transition-state theory on r2SCAN+rVV10 predicts that the reaction Si-O + CH3OH → Si-OCH3 + H-O of one molecule with one Si-O bond in organosilicate glass (SiCOH) with two methyl groups to three Si (modelled as Si27C18O45H54) (at one 1.62 Å bond picked as typical, with the attacked Si bonded to 4 O, and the leaving O to 2 Si at an angle of 145° to the bond) (remark: not checked against measurements; the glass is a bond-switching model; no tunnelling or back reaction) has a log10 of the prefactor in s⁻¹ (including the zero-point term, 25 °C) of 12.9, a log10 of the rate constant in s⁻¹ (once the molecule is beside the bond, 400 °C) of -2.0, a log10 of the rate per bond in s⁻¹ (in equilibrium with the gas at 1 bar, 400 °C) of -5.9, a log10 of the prefactor in s⁻¹ (including the zero-point term, 400 °C) of 12.0, a log10 of the rate constant in s⁻¹ (once the molecule is beside the bond, 900 °C) of 3.7 and a log10 of the rate per bond in s⁻¹ (in equilibrium with the gas at 1 bar, 900 °C) of -1.6.
transition-state theory on r2SCAN+rVV10 gives the reaction Si-C + H2 → Si-H + H-C of one molecule with one Si-C bond in amorphous SiCN:H with a hydrogen content of 39 at.% (simulation cell Si₃₆N₂₂C₂₈H₅₄) (a single 1.92 Å bond, picked for its low TS energy, between the attacked Si (bound to 2 N, 2 C) and the leaving C (bound to 1 H, 3 Si, angles to the bond 93°, 102°, 146°)) (remark: not checked against measurements; the glass is a bond-switching model; other bonds change too; no tunnelling or back reaction) a log10 of the prefactor in s⁻¹ (including the zero-point term, 900 °C) of 9.2.
transition-state theory on r2SCAN+rVV10 gives the reaction Si-O + HF → Si-F + H-O of one molecule with one Si-O bond in a-SiOCN (11 at.% H, Si₄₀O₄₀N₁₈C₁₀H₁₄ supercell) (one typical site, d(Si–O) = 1.66 Å, ∠Si–O–Si = 120°, attacked Si coordination 2 O + 1 N + 1 C, leaving O coordination 2 Si) (remark: not checked against measurements; the glass is a bond-switching model; the attacked bond doesn't fully break; no tunnelling or back reaction) a log10 of the prefactor in s⁻¹ (including the zero-point term, 25 °C) of 13.6, a log10 of the rate constant in s⁻¹ (once the molecule is beside the bond, 400 °C) of -0.2, a log10 of the rate per bond in s⁻¹ (in equilibrium with the gas at 1 bar, 400 °C) of -3.5, a log10 of the prefactor in s⁻¹ (including the zero-point term, 400 °C) of 12.8, a log10 of the rate constant in s⁻¹ (once the molecule is beside the bond, 900 °C) of 5.1 and a log10 of the rate per bond in s⁻¹ (in equilibrium with the gas at 1 bar, 900 °C) of 0.4.